Computed values

r2SCAN with half a core hole run on InGaZnO₄ quenched into the amorphous state at 270 K ps⁻¹, hydroxyl's O at interstitial H (charge +1) (remark: such values missed their lab check; a learned potential made the glass; some sites include a lasting rearrangement of the glass) finished: spread (1 s.d.) of the shift in the centre of gravity of the O K-edge absorption among 16 sites = 0.31 eV, average shift in the center of gravity of the O K-edge absorption relative to the same atom without the defect (3 sites with 2 In and 1 Zn nearest neighbors) = 1.48 eV, average shift in the center of gravity of the O K-edge absorption relative to the same atom without the defect (3 sites with 1 In and 1 Ga nearest neighbors) = 1.54 eV, shift of the centroid of the O K-edge absorption (relative to the same atom without the defect, mean over the 3 sites where it's bonded to 1 In, 1 Ga and 1 Zn) = 1.64 eV
r2SCAN with half a core hole run on amorphous indium gallium zinc oxide with an atomic ratio of In:Ga:Zn = 1:1:2, hydroxyl's O at interstitial H (charge +1) (remark: such values missed their lab check; a learned potential made the glass; some sites include a lasting rearrangement of the glass) finished: spread (1 s.d.) of the shift in the centre of gravity of the O K-edge absorption among 16 sites = 0.25 eV, average shift in the center of gravity of the O K-edge absorption relative to the same atom without the defect (3 sites with 1 Ga and 1 Zn nearest neighbors) = 1.31 eV, average shift in the center of gravity of the O K-edge absorption relative to the same atom without the defect (4 sites with 2 In and 1 Zn nearest neighbors) = 1.39 eV, average shift in the center of gravity of the O K-edge absorption relative to the same atom without the defect (3 sites with 1 In and 2 Zn nearest neighbors) = 1.37 eV